Computed values

Within r²SCAN, interstitial H (charge -1) in am-InGaZnO4 (remark: not checked against measurements; a learned potential made the glass; without the cell's charged background, about 0.2 eV higher per unit of positive charge; with the core hole its sign may differ; some sites aren't minima in HSE06; some sites include a lasting rearrangement of the glass; most sites probably have a lower form) is found to have an initial-state O 1s binding-energy shift (averaged over the O within 4 Å of the defect, relative to the same atoms without it, mean over 63 sites) of -0.12 eV, an initial-state O 1s binding-energy shift (averaged over the O within 4 Å of the defect, relative to the same atoms without it, lowest of 63 sites) of -0.26 eV and an initial-state O 1s binding-energy shift (averaged over the O within 4 Å of the defect, relative to the same atoms without it, highest of 63 sites) of 0.19 eV.